Q: What does r²SCAN give for Sn2BiSbS5 [Cm, #8]?
A: The avg. distance from S to its 4 NNs is 2.810 Å.

Task: estimate the r²SCAN result for Ag2HgGeTeS3 [P1, #1].
Answer: avg. distance from S to its 4 NNs 2.505 Å

Task: estimate the HSE result for Li3Hg2In3SeS7 [P1].
Answer: avg. distance from S to its 4 NNs 2.490 Å

Task: estimate the GGA-PBEsol result for Hg2TeS [P1, #1].
Answer: avg. distance from S to its 4 NNs 2.744 Å

Task: estimate the r²SCAN result for Sc2Ag2Ti2Se5S3 [Cm].
Answer: avg. distance from S to its 4 NNs 2.508 Å and avg. distance from Se to its 4 NNs 2.632 Å

Q: What does HSE give for Mg4Te3S [Amm2, #38]?
A: The avg. distance from S to its 4 NNs is 2.522 Å.

Q: What does r²SCAN give for Cd4S3Te [Cm]?
A: The avg. distance from S to its 4 NNs is 2.577 Å.

Task: estimate the r²SCAN result for Cd6Te3S2Se [Cm, #8].
Answer: avg. distance from S to its 4 NNs 2.582 Å and avg. distance from Te to its 4 NNs 2.817 Å

Q: What does GGA-PBEsol give for Ag2Al2S3O [C2]?
A: The avg. distance from S to its 4 NNs is 2.362 Å and the avg. distance from O to its 4 NNs is 2.505 Å.

Task: estimate the r²SCAN result for AgInTeS [I2_12_12_1, #24].
Answer: avg. distance from S to its 4 NNs 2.551 Å

Task: estimate the HSE result for MgCd3Zn2Te4S2 [Cm, #8].
Answer: avg. distance from S to its 4 NNs 2.506 Å and avg. distance from Te to its 4 NNs 2.762 Å

Q: What does HSE give for Os2Sb2TeS [P-1, #2]?
A: The avg. distance from S to its 4 NNs is 2.491 Å.

Q: What does HSE give for MgCd3Zn2Te2S4 [Cm, #8]?
A: The avg. distance from S to its 4 NNs is 2.495 Å and the avg. distance from Te to its 4 NNs is 2.735 Å.

Task: estimate the GGA-PBEsol result for Cd2Hg2Zn4Se7S [Pm, #6].
Answer: avg. distance from S to its 4 NNs 2.472 Å and avg. distance from Se to its 4 NNs 2.543 Å

Task: estimate the GGA-PBEsol result for mohite (dicopper tin trisulfide).
Answer: avg. distance from S to its 4 NNs 2.342 Å

Q: What does r²SCAN give for Cd2Hg4Se3S3 [P1, #1]?
A: The avg. distance from S to its 4 NNs is 2.572 Å.